RbVBr3 (P63/mmc), (10-10) surface, 19.0 Å film
functional: HSE06
electron affinity: 1.4 eV

alpha-SnS, $\mathrm{Rh_{Sn}}$, 1 of 16 replaced
functional: r²SCAN
net spin moment of the cell: 1 μB
largest spin moment on one atom: 0.530 μB

Pb5SnS2Te4 (Pm), Bi substituting for Pb (site 3 of 5), 1 in 10
functional: r2SCAN+rVV10
substitution energy: 1.2 eV

Ga$_5$P$_4$Sb (R3m, No. 160), $\mathrm{As_{P}}$ (site 2 of 4), 1 of 16 replaced
functional: r²SCAN
lattice constant a: 3.957 Å
lattice constant c: 48.56 Å
mean distance from the doped site to its 4 nearest neighbours: 2.451 Å
change in volume per atom: 0.593 %

CaZnSi (P6$_3$/mmc, No. 194), $\mathrm{Sn_{Si}}$, 12.5% Sn substitution
functional: PBEsol+D3
density of states within about 0.4 eV of the Fermi level: 0.294 states/eV per atom

InSbSSe$_2$ (P3m1, No. 156), two-dimensional crystal, 2 monolayers
functional: HLE17
remark: doubtful
electron affinity: 5.5 eV

Ca$_2$NiTe$_4$O$_{10}$Cl$_2$ (P-1, No. 2)
functional: MS-B86bl
computed widest gap near the Fermi level: 2.099 eV
computed gap between filled and empty levels: 2.099 eV

KFeMo$_2$O$_8$(10-10) surface (P-3m1, No. 164), film thickness 9.8 Å
functional: LDA+U
largest spin moment on one atom: 3.219 μB

Ti2PtSiGe (Pmc21)
functional: HSE12s
computed band gap: 0.0 eV

SeS (P1, No. 1), $\mathrm{Cl_{Se}}$ (site 1 of 3), 1 of 12 replaced
functional: r2SCAN+D3(BJ)
net spin moment of the cell: 0.998 μB
largest spin moment on one atom: 0.389 μB

rock-salt YSe (Fm-3m, No. 225), $\mathrm{S_{Se}}$, 1 of 27 replaced
functional: HSE06
density of states within about 0.4 eV of the Fermi level: 0.392 states/eV per atom

Rh$_2$Ni$_3$, (001) slab, around 13 Å thick, {110} surface in the parent cubic setting, substitutional Co on the outermost Ni sites
functional: GGA-PBEsol
density of states within about 0.2 eV of the Fermi level: 1.375 states/eV per atom
spin polarisation near the Fermi level: -22.14 %
largest spin moment on one atom: 1.875 μB